Compound, Symmetry, System, Functional, Remark, Result
Hf2Pt9Zn, P4/mmm, -, OFR2, -, density of states within about 0.4 eV of the Fermi level 0.525 states/eV per atom
Ge3Te4, C2/m, "(010) surface, 9.9 Å film", PET-OMat-S (machine-learned potential), "doubtful: the cells may differ in a second way, such as a distortion that only some of them made, so their differences needn't come from the stated change", surface energy 0.11 J/m²
Ni2AuCu, I-4m2, "neutral Au-on-Ni antisite (site 1 of 2), 32-atom cell, from the pure elements", r2SCAN+rVV10, doubtful: it includes the strain energy of another functional's geometry, formation energy 0.07 eV
Ta5Si3, Fmmm, "Mn at the Si position (Mn_Si) (10-fold site), substitution level 1/12", GAM, doubtful: it includes the strain energy of another functional's geometry, substitution energy 2.93 eV
Sr4PtAg, P4/mmm, "neutral vacancy on the Sr sublattice (V_Sr), 24-atom supercell, referenced to the pure elements", SG4, doubtful: it includes the strain energy of another functional's geometry, formation energy 0.92 eV
LaRh4Hg, F-43m, -, LDA (VWN), -, density of states within about 0.4 eV of the Fermi level 1.347 states/eV per atom
Rb3KZn2Ge2, Pm, "Sr substituting for Rb (site 3 of 3), 1 in 12", DFT-PBEsol, doubtful, computed widest gap near the Fermi level 0.310 eV
YBiMo2N6, C2/c, -, DFT-r2SCAN, -, mean electron effective mass 0.72 electron masses
MgZnGa, C2/m, "neutral vacancy on the Ga sublattice (V_Ga), 24-atom host supercell", r2SCAN+SOC, doubtful: a label or description may not fit the structure that was computed, density of states within about 0.4 eV of the Fermi level 0.283 states/eV per atom
Ge, P-3m1, "substitutional Ir atom (Ir_Ge), substitution level 1/36", BLYP, doubtful: it includes the strain energy of another functional's geometry, substitution energy 0.40 eV
Pt8Cu3Ag, P-4m2, -, DFT-HSE06, -, computed band gap 0.00 eV
HfTi7C2N2, Pmm2, "P at the C position (P_C) (site 2 of 2), substitution level 1/8", DFT-PBEsol, -, substitution energy 0.43 eV
MoTlOI4, C2, "sheet, 2 layers", rVV10, not the ground state, largest spin moment on one atom 0.484 μB
ZrPtGe, P63mc, "Ga substituting for Ge, 1 in 12", DFT-r2SCAN, -, density of states within about 0.4 eV of the Fermi level 0.149 states/eV per atom
beta-TeO3, -, "Zn at the Te position (Zn_Te), substitution level 1/8", DFT-r2SCAN, -, net spin moment of the cell 4 μB; largest spin moment on one atom 0.494 μB
CoPtPdNi5, P4/mmm, -, DFT-r2SCAN, -, volume 11.9 Å³ per atom